Formula	Space group	Functional	Intraband plasma frequency [eV]	√⟨v_F²⟩ [×10⁵ m/s]	Figure of merit ρ_0λ [×10⁻¹⁶ Ω m²]	Minimum plasma frequency [eV]	Maximum plasma frequency [eV]	ρ_0λ along the best axis [×10⁻¹⁶ Ω m²]
Ti2MnNiPt2Ga2	P-4m2	DFT-r2SCAN	1.87	1.72	27.1	1.68	1.95	24.6
CsHg2MnI8	P-1, #2	r2SCAN+U+rVV10	0.96	1.58	94.8	0.42	1.35	59.3
Ta4V3Rh	P4/mmm, #123	DFT-r2SCAN	4.62	3.80	9.34	3.51	5.09	7.60
Pt2AuIn2	Immm, #71	DFT-r2SCAN	6.29	9.22	12.2	6.19	6.35	11.0
Cu2MnS3	Fdd2	DFT-r2SCAN	3.68	4.55	17.5	3.59	3.75	17.2
YNi2Al3	Cmcm, #63	DFT-r2SCAN	3.75	4.51	16.9	3.17	4.08	14.5
BaAu2In3	C2/m	DFT-r2SCAN	3.82	6.30	22.4	2.59	4.90	13.8
Sb4As3	R-3m, #166	r2SCAN+rVV10	2.07	6.81	83.7	2.01	2.18	75.2
ErNiGa2	Cmcm, #63	DFT-r2SCAN	4.07	5.37	16.9	3.30	4.89	11.8
Ba2Ag3Al4Ge	P-4m2, #115	DFT-r2SCAN	3.95	4.81	16.3	2.41	4.53	12.7
V4WRh	C2/m, #12	DFT-r2SCAN	4.62	4.45	11.7	4.28	4.82	10.8
La7Ir5	C2/m	DFT-r2SCAN	2.81	3.80	25.7	2.61	3.13	21.8
ScIr2Al	P4/mmm, #123	DFT-r2SCAN	2.22	5.43	62.1	1.32	3.37	27.9
ZrFe4Ge6	I-42m, #121	DFT-r2SCAN	0.40	1.53	506	0.30	0.55	296
Ta6C5	C2/m, #12	DFT-r2SCAN	3.87	4.76	17.0	3.37	4.16	15.3
LaSc2Ag	P4/mmm, #123	DFT-r2SCAN	3.36	3.27	15.9	1.54	3.96	12.0